Q: What does r2SCAN+rVV10 give for TlSrF5 in C2/c?
A: The net magnetization is 0.0 μB per atom.

Q: What does PBEsol interface line-up with HSE06 oxide band edges give for HfN on 1.8 nm HfO2 and 0.7 nm SiO2, cap plane with 1 Al and 1 Sc, oxygen plane with 3 vacant, contact plane with 4 vacant?
A: The effective work function is 4.68 eV.

Task: estimate the r2SCAN result for BiMgO5V in P21/c, No. 14.
Answer: density 5.44 g/cm³, decomposition energy ΔE_d (compound minus competing phases) -19 meV/atom and cohesive energy 5.22 eV per atom
In experiments on it, the density is 5.455 g/cm³ (powder, calculated from X-ray cell, X-ray diffraction).

Q: What does PBE (216 sites) give for the NV⁻ center in 3C-SiC with Sn at a side site and Ge at a back site under (+0.9, +2, −1.6)% strain?
A: The zero-field splitting D is 940.5 MHz, the rhombic zero-field splitting parameter E is 19.3 MHz, the isotropic ¹³C HFCC at C1 is 95.4 MHz and the ¹³C dipolar hyperfine coupling b at C1 is 19.7 MHz.